DFT results

Compound	Case	Functional	Remark	Result
a-Si3N4 with an areal density of 4.3 per nm² for NH2 and 4.3 per nm² for NH	MoO2Cl2 adsorbed on a full inhibitor layer of methanesulfonic acid (bound by MeSO3H + NH2* → CH3SO3* + NH3; 3.4 per nm²), 1.16 nm² cell	transition-state theory on rev-vdW-DF2//r2SCAN+rVV10	not checked against measurements; one patch of a glass that a learned potential made; the slab has a lower form; with estimated vibrations	log10[k_des,mol (s⁻¹)] at 250 °C 12.1
4H-SiC(0001), with one H on each top Si atom	(dimethylamino)trimethylsilane adsorbed, 0.98 nm² cell	transition-state theory on ωB97M-V//r2SCAN+rVV10	not checked against measurements; on the hexagonally stacked one of this polytype's two terraces	log10[k_des,mol (s⁻¹)] at 150 °C 11.5; log10[k_des,mol (s⁻¹)] at 250 °C 12.5
methylated amorphous SiO2 with 2.8 Si-CH3/nm² and 1.4 OH/nm² (model of SiOCH)	RuO4 adsorbed on a full inhibitor layer of butyl(dimethylamino)dimethylsilane (bound by SiMe2(nBu)(NMe2) + H* → SiC6H15* + C2H7N; 0.7 per nm²), 1.45 nm² cell	transition-state theory on rev-vdW-DF2//r2SCAN+rVV10	not checked against measurements; one patch of a glass that a learned potential made; the slab may have a lower form; with estimated vibrations	log10[k_des,mol (s⁻¹)] at 150 °C 12.5
bare Cu(111) slab	HfI4 adsorbed on a full inhibitor layer of pyridine (bound by pyridine → C5H4N* + ½ H2; 4.7 per nm²), 1.48 nm² cell	transition-state theory on rev-vdW-DF2//r2SCAN+rVV10	not checked against measurements; with estimated vibrations	log10[k_des,mol (s⁻¹)] at 150 °C 12.3
clean (100)-oriented TiN surface	bis(tert-butylimido)bis(dimethylamido)molybdenum adsorbed on a full inhibitor layer of butanal (bound by butanal → C4H7O* + ½ H2; 5.6 per nm²), 1.78 nm² cell	transition-state theory on optB88-vdW//r2SCAN+rVV10	not checked against measurements; its electronic state is in doubt; with estimated vibrations	log10[k_des,mol (s⁻¹)] at 150 °C 9.1; log10[k_des,mol (s⁻¹)] at 250 °C 11.1; log10[k_des,mol (s⁻¹)] at 350 °C 12.5
amorphous TiO2 with 4.1 OH per nm², carrying the product of O-H* + MoF6 → O-MoF5* + HF (with that O pulled off the surface in the product's settled form)	H2 adsorbed, 1.46 nm² cell	transition-state theory on HSE06-D3(BJ)//r2SCAN+rVV10	not checked against measurements; one patch of a glass that a learned potential made; the precursor's own reaction is doubtful; the reference surface relaxed to a lower form	log10[k_des,mol (s⁻¹)] at 150 °C 12.1; log10[k_des,mol (s⁻¹)] at 250 °C 12.0; log10[k_des,mol (s⁻¹)] at 350 °C 11.9; log10[k_des,mol (s⁻¹)] at 450 °C 11.8
Ge(100) (2×1) reconstructed surface with every dimer atom capped by one H	methylsilane adsorbed, 1.28 nm² cell	transition-state theory on optB88-vdW//r2SCAN+rVV10	not checked against measurements	log10[k_des,mol (s⁻¹)] at 150 °C 12.4; log10[k_des,mol (s⁻¹)] at 250 °C 12.9
bare Co(0001) slab	tricarbonyl(trimethylenemethane)ruthenium adsorbed on a full inhibitor layer of acetylacetone (enol) (bound by Hacac → C5H7O2* + ½ H2; 2.7 per nm²), 1.47 nm² cell	transition-state theory on optB88-vdW//r2SCAN+rVV10	not checked against measurements; with estimated vibrations	log10[k_des,mol (s⁻¹)] at 150 °C 11.4; log10[k_des,mol (s⁻¹)] at 250 °C 12.6
Si(100) (2×1) reconstructed surface with every dimer atom capped by one H	methylsilane adsorbed, 1.18 nm² cell	transition-state theory on optB88-vdW//r2SCAN+rVV10	not checked against measurements	log10[k_des,mol (s⁻¹)] at 150 °C 12.4; log10[k_des,mol (s⁻¹)] at 250 °C 12.9
amorphous Al2O3 with 7.2 OH per nm²	tricarbonyl(trimethylenemethane)ruthenium adsorbed on a full inhibitor layer of (dimethylamino)trimethylsilane (bound by SiMe3(NMe2) + H* → SiC3H9* + C2H7N; 2.7 per nm²), 1.11 nm² cell	transition-state theory on rev-vdW-DF2//r2SCAN+rVV10	not checked against measurements; one patch of a glass that a learned potential made; the slab has a lower form; with estimated vibrations	log10[k_des,mol (s⁻¹)] at 150 °C 12.1
bare W(110) slab	SiH2I2 adsorbed on a full inhibitor layer of butanethiol (bound by BuSH → C4H9* + S* + ½ H2; 2.7 per nm²), 1.48 nm² cell	transition-state theory on r2SCAN+rVV10	not checked against measurements; with estimated vibrations	log10[k_des,mol (s⁻¹)] at 250 °C 12.5
amorphous HfO2 with 6.7×10¹⁴ OH/cm²	tetrakis(dimethylamido)hafnium adsorbed on a full inhibitor layer of butanethiol (bound by BuSH + OH* → C4H9S* + H2O; 3.3 per nm²), less one molecule per cell,, 1.19 nm² cell	transition-state theory on HSE06-D3(BJ)//r2SCAN+rVV10	not checked against measurements; one patch of a glass that a learned potential made; with estimated vibrations	log10[k_des,mol (s⁻¹)] at 150 °C 12.3